DFT results

pristine Cu(111), reaction Ru(C6H6)(chd) → C12H13Ru* + H* (by C-H scission; Ru(C6H6)(chd) = (benzene)(1,3-cyclohexadiene)ruthenium), 0.88 nm² cell by optB88-vdW//r²SCAN+rVV10 (remark: r2SCAN+rVV10 missed its lab check on barriers) => barrier height measured from the adsorbed state 1.04 eV, apparent barrier (transition state vs. separated reactants) 0.23 eV
amorphous WO3 with 4.1 OH per nm² (a model of tungsten's native oxide), carrying the product of O-H* + Ru(dmbd)(CO)3 → O-Ru(CO)3(dmbd·H)*, reaction Ru(CO)3(dmbd·H)* + H2 → Ru(CO)2(dmbd·H)(H2)* + CO, 1.46 nm² cell by ωB97M-V//r²SCAN+rVV10 (remark: not checked against measurements; one patch of a glass that a learned potential made; the ligand could probably leave far faster unaided; the saddle may be that of another motion) => barrier height measured from the adsorbed state 1.26 eV, apparent barrier (transition state vs. separated reactants) 1.15 eV
OH-terminated amorphous SiO<sub>2</sub> (4.1 OH nm⁻²), reaction O-H* + Hf(NMe2)4 → O-Hf(NMe2)3* + HNMe2 (Hf(NMe2)4 = tetrakis(dimethylamido)hafnium) at a full inhibitor layer of octylphosphonic acid (bound by OctPO3H2 + OH* → PC8H18O3* + H2O; 4.1 per nm²), less one molecule per cell,, 1.45 nm² cell by optB88-vdW//r²SCAN+rVV10 (remark: not checked against measurements; an unconfirmed saddle; one patch of a glass that a learned potential made; the reference layer relaxed to a lower form; the slab has a lower form) => apparent barrier (transition state vs. separated reactants) 0.21 eV, barrier height measured from the adsorbed state 1.31 eV
bare TiN(100) surface, reaction [C4H10O3P]* + Mo(CO)6 → [C4H10O3P]Mo(CO)5* + CO at a full inhibitor layer of butylphosphonic acid (bound by BuPO3H2 → PC4H10O3* + ½ H2; 5.6 per nm²), less one molecule per cell,, 1.78 nm² cell by r²SCAN+rVV10 (remark: not checked against measurements; from a constrained structure, not a true saddle; its electronic state is in doubt) => barrier height measured from the adsorbed state 3.83 eV
OH-terminated amorphous Al<sub>2</sub>O<sub>3</sub> (7.2 OH nm⁻²), reaction butanal → butanal* (bound by its C and its O, with one of the surface's OH pulled off it and onto the C in the product's settled form), 1.11 nm² cell by r²SCAN+rVV10 (remark: one patch of a glass that a learned potential made; the slab has a lower form) => C–O separation at the saddle point for the bond that forms 1.66 angstrom, O–Al separation at the saddle point for the bond that forms 2.77 angstrom, lower bound on the imaginary frequency of the transition state 131 1/cm, ΔE<sub>ZPE</sub> of the transition state with respect to the isolated reactants 0.07 eV
bare W(110), reaction HfCl4 → HfCl3* + Cl* at a full inhibitor layer of imidazole (bound by imidazole → C3H3N2* + ½ H2; 6.1 per nm²), less one molecule per cell,, 1.48 nm² cell by r²SCAN+rVV10 (remark: an unconfirmed saddle; the inhibitors move aside, over an unknown barrier) => Hf–Cl distance between the reacting atoms in the transition state 3.05 angstrom, Cl–W distance between the reacting atoms in the transition state 2.63 angstrom
pristine Ru(0001), reaction [C8H17S]* + HfCl4 → Cl* + [C8H17S]HfCl3 at a full inhibitor layer of 1-octanethiol (bound by OctSH → C8H17S* + ½ H2; 5.7 per nm²), less one molecule per cell,, 1.57 nm² cell by r²SCAN+rVV10 (remark: not checked against measurements; the reference layer relaxed to a lower form) => ΔE<sub>rxn</sub> (separated reactants → separated products) 2.29 eV
amorphous MoO<sub>3</sub> slab with a surface OH density of 4.1 per nm², modeling the native oxide on molybdenum, reaction Ru(tmm)(CO)3 → Ru(tmm)(CO)2* + CO (Ru(tmm)(CO)3 = tricarbonyl(trimethylenemethane)ruthenium) at a full inhibitor layer of butylphosphonic acid (bound by BuPO3H2 + OH* → PC4H10O3* + H2O; 3.4 per nm²), less one molecule per cell,, 1.46 nm² cell by r²SCAN+rVV10 (remark: not checked against measurements; a structure isn't fully relaxed; from a constrained structure, not a true saddle; one patch of a glass that a learned potential made; the reference layer relaxed to a lower form) => apparent barrier (transition state vs. separated reactants) 1.72 eV, barrier height measured from the adsorbed state 2.33 eV, transition-state destabilization by the inhibitor (positive if raised), inhibited minus uninhibited surface at their respective best sites 0.93 eV
OH-terminated amorphous HfO<sub>2</sub> (6.7 OH nm⁻²), reaction O-[C3H9Si]* + HfI4 → O-HfI3* + [C3H9Si]I at a full inhibitor layer of (dimethylamino)trimethylsilane (bound by SiMe3(NMe2) + H* → SiC3H9* + C2H7N; 2.5 per nm²), 1.19 nm² cell, gas at 10 Pa by transition-state theory on HSE06-D3(BJ)//r²SCAN+rVV10 (remark: not checked against measurements; one patch of a glass that a learned potential made; with estimated vibrations) => log10(k/s⁻¹) from the adsorbed state at 250 °C -9.7
pristine Pt(111), reaction HfCl4 → HfCl3* + Cl* at a full inhibitor layer of butylphosphonic acid (bound by BuPO3H2 → PC4H10O3* + ½ H2; 4.8 per nm²), 1.67 nm² cell, gas at 10 Pa by transition-state theory on rev-vdW-DF2//r²SCAN+rVV10 (remark: not checked against measurements; from a constrained structure, not a true saddle; the final products' energy is unknown; the inhibitors move aside, over an unknown barrier; with estimated vibrations) => log10 of the net rate per site in s⁻¹ at 150 °C, for this reaction in the absence of competing ones -21.6, log10 of the net rate per site in s⁻¹ at 250 °C, for this reaction in the absence of competing ones -17.5, log10 of the net rate per site in s⁻¹ at 350 °C, for this reaction in the absence of competing ones -14.7
(0001) facet of hexagonal La<sub>2</sub>O<sub>3</sub> bearing 10.0 hydroxyl (OH) groups per square nanometer, reaction [C6H6N]* + HfCl4 → Cl* + [C6H6N]HfCl3 at a full inhibitor layer of aniline (bound by aniline + OH* → C6H6N* + H2O; 3.3 per nm²), 1.20 nm² cell, gas at 10 Pa by transition-state theory on r²SCAN+rVV10 (remark: not checked against measurements; from a constrained structure, not a true saddle; in the adsorbed product the ligand only bridges to the surface; other bonds change too; the constraint may raise the top; the products lie above the transition state; the slab has a lower form; the surface has many forms, and lower ones may exist; with estimated vibrations) => log10(k<sub>rev</sub>/s⁻¹) at 250 °C 5.5
native-oxide model for ruthenium consisting of a disordered RuO<sub>2</sub> layer on Ru(0001) with 3.8 OH per square nanometre, MoCl5 adsorbed on a full inhibitor layer of butanethiol (bound by BuSH + OH* → C4H9S* + H2O; 3.8 per nm²), 1.57 nm² cell, gas at 10 Pa by transition-state theory on r²SCAN+rVV10 (remark: not checked against measurements; one patch of a glass that a learned potential made; the adsorbed precursor is ionized, so this holds only at about one per cell; with estimated vibrations) => log10 of the equilibrium fractional coverage by the intact molecule at 400 °C, ignoring reactions -4.1